{"formula": "Mg16Ga7AlP8N32", "sg": "Cm", "case": "(22-1) facet", "xc": "r²SCAN", "surface energy [J/m2]": 2.28}
{"formula": "Rb2Sn(SeO4)2", "sg": "R-3m", "xc": "r²SCAN", "shear modulus [GPa]": 21, "Young's modulus [GPa]": 54}
{"formula": "ScRhAl", "sg": "I4mm", "xc": "r²SCAN", "density [g/cm³]": 5.85, "cohesive energy [eV/atom]": 5.21, "states at Fermi level [per eV per atom]": 0.56}
{"formula": "BaGdCl5", "sg": "C2/c", "xc": "r²SCAN", "remark": "the magnetic order is undecided", "net magnetic moment [μB/atom]": 1.00}